DFT results

cubic Au1 Cr4 In1 S8 in F-43m, neutral chromium self-interstitial, relative to the pure elements, supercell of 28 atoms by PBEsol => E<sub>f</sub> 2.06 eV
monoclinic Ag1 Mo9 Pt2 in P2/m, neutral silver-on-platinum antisite, relative to the pure elements, supercell of 24 atoms by optB88-vdW (remark: doubtful: it includes the strain energy of another functional's geometry) => E<sub>f</sub> 2.26 eV
hexagonal Ca5 Mg1 in P-62m, neutral vacancy on the calcium sublattice (next to 10 Ca and 2 Mg), supercell of 36 atoms, under magnesium-rich conditions by LDA (remark: doubtful: it includes the strain energy of another functional's geometry) => E<sub>f</sub> 1.21 eV
trigonal Hf1 P1 Rh1 in P31m, neutral vacancy on the phosphorus sublattice (next to 6 Hf and 3 Rh), relative to the pure elements, supercell of 27 atoms by PBEsol => E<sub>f</sub> 4.29 eV
rhombohedral Hf1 Mg1 O6 V2 in R3, neutral vacancy on the oxygen sublattice (site 1 of 2), relative to the pure elements, supercell of 40 atoms by PBEsol => E<sub>f</sub> 6.02 eV
trigonal Cu2 Ni1 in P-3m1, neutral vacancy on the nickel sublattice, supercell of 27 atoms, under copper-rich conditions by r2SCAN+rVV10 => E<sub>f</sub> 1.64 eV
hexagonal Ca1 I1 N1 Sr1 in P6<sub>3</sub>mc, neutral vacancy on the iodine sublattice, relative to the pure elements, supercell of 32 atoms by PBEsol => E<sub>f</sub> 3.40 eV
orthorhombic Cu1 Rh1 Zn6 in Pmm2, neutral vacancy on the copper sublattice, relative to the pure elements, supercell of 32 atoms by PET-OMat-S (machine-learned potential) => E<sub>f</sub> 0.55 eV
Ca6MgGa in I4/mmm, neutral Mg vacancy, 32-atom cell, from the pure elements by PBEsol => E<sub>f</sub> 0.39 eV
rhombohedral Ag3 As2 Fr1 Rb2 in R-3m, neutral fluorine interstitial defect, relative to the pure elements, supercell of 32 atoms by PET-MAD-S 1.6 (machine-learned potential) => E<sub>f</sub> -3.46 eV
Pd3Bi in Pmma, neutral Pd vacancy (site 3 of 4), 32-atom cell, Bi-rich by r²SCAN => E<sub>f</sub> 0.29 eV
rhombohedral Ga1 Ge3 Te4 Y8 in R-3m, neutral germanium-on-tellurium antisite (site 1 of 2), relative to the pure elements, supercell of 32 atoms by PET-OMat-S (machine-learned potential) => E<sub>f</sub> 1.75 eV
trigonal Mo5 N3 W1 in P3m1, neutral vacancy on the nitrogen sublattice (site 3 of 3), relative to the pure elements, supercell of 36 atoms by r²SCAN => E<sub>f</sub> 1.48 eV
Cr2NiB2 in P4/mbm, neutral B-on-Ni antisite, 40-atom cell, from the pure elements by r²SCAN => E<sub>f</sub> 1.07 eV
In2Al4N5As in P3m1, neutral In vacancy (site 1 of 2), 48-atom cell, from the pure elements by r²SCAN (remark: doubtful) => E<sub>f</sub> 3.55 eV
tetragonal K1 N2 Ta1 in I-42d, neutral vacancy on the potassium sublattice, relative to the pure elements, supercell of 32 atoms by PBEsol => E<sub>f</sub> 3.02 eV